DFT results

Crystal  Case  Method  Remark  out-of-plane IR intensity per cell [km/mol]
hydroxylated α-cristobalite SiO2(101) (single silanols, 4.9 OH/nm²)  band of the symmetric C-H stretch of CH2 bonded to two C (one mode per cell) at the reacting site before the step O-Ru(EtCp)* + N2H4 → O-Ru(NHNH2)* + EtCpH (earlier: Ru(EtCp)(dmpd) binds at O-H and loses dmpd as Hdmpd; dmpd = 2,4-dimethylpentadienyl), cell area 1.6 nm²  GGA-PBEsol  not checked against measurements; another conformer than in r2SCAN+rVV10  2.6